{"compound": "Ag2La", "space_group": "Imma, no. 74", "system": "(110) facet, 10.0-Å-thick slab", "method": "DFT (PBE)", "work function [eV]": 3.28}
{"compound": "hcp Ru", "system": "(10-10) facet, 14.0-Å-thick slab", "method": "DFT (PBEsol)", "work function [eV]": 4.91, "measured": "work function 4.6 eV (single crystal, (10-10) face, recommended from several methods)"}
{"compound": "NiRuGeSi", "space_group": "P2_1, no. 4", "system": "(001) facet, 4.7-Å-thick slab", "method": "DFT (PBE)", "work function [eV]": 4.62}
{"compound": "Pt2Si3", "space_group": "P6_3/mmc, no. 194", "system": "(0001) facet, 12.1-Å-thick slab", "method": "DFT (PBE)", "work function [eV]": 4.33}